compound	symmetry	method	remark	computed band-gap energy [eV]	lab value
NiRu2IrAl4	R-3m, rhombohedral	r²SCAN	-	0.00	-
RbHgICl2	Pmmn	HSE06	-	3.33	-
MnSnTeO6	P-31c, trigonal	HSE06	-	2.93	-
SrMgSi	P63/mmc	HSE06	-	0.27	-
Li3MnZr2Se6	C2/m, monoclinic	HSE06	-	0.00	-
TaVSe3	C2/m, monoclinic	r²SCAN+rVV10	-	0.17	-
PdSc2NpO8	Cmmm, orthorhombic	HSE06	-	2.19	-
Na2SeI6	R-3, rhombohedral	HSE06	-	2.32	-
CsY(NH2)4	C2/c, monoclinic	r²SCAN	-	3.06	-
CoRhF6	C2, monoclinic	HSE06	-	0.97	-
Y6CoIr	Pmc21, orthorhombic	r²SCAN	-	0.00	-
Sc3PS2	P-3m1	HSE06	-	0.00	-
C5H10CuO6	P21, monoclinic	HSE06	-	4.09	-
Sm5Nb2O12	C2/m	HSE06	4f levels left out	1.80	-
AgInTe2	Pna21, orthorhombic	HSE06	-	1.07	AgInTe2 (I-42d): band gap 0.99 eV (300 K, indirect, absorption)
ScHfGe4	Amm2, orthorhombic	r²SCAN	-	0.00	-
Rb3IO5	Cmcm, orthorhombic	HSE06	-	3.90	-
RaGaAlO4	P321, trigonal	HSE06	-	4.92	-
CaZrO3	Pbam, orthorhombic	HSE06	-	5.33	-
Hf3Ni2Cu	Cmmm	r²SCAN	-	0.00	-
Y2Se2S	Cmcm	GW (G₀W₀@r²SCAN)	-	1.78	-
PuCl2	P-3m1, trigonal	HSE06	-	0.00	-
PdTeO4	Pbcn, orthorhombic	HSE06	-	1.21	-
SrZnOS	Cmcm, orthorhombic	HSE06	-	3.63	-